Computed values

r2SCAN+rVV10 gives a Wulff-shaped particle of cubic (Fm-3m) HfO2 (bare, from bulk and surface energies alone) (remark: this method missed its lab check; rests on films that keep their phase only while their symmetry is held) an equivalent sphere diameter below which it is more stable than the monoclinic (P21/c) phase (at that phase's density) of 2.1 nm.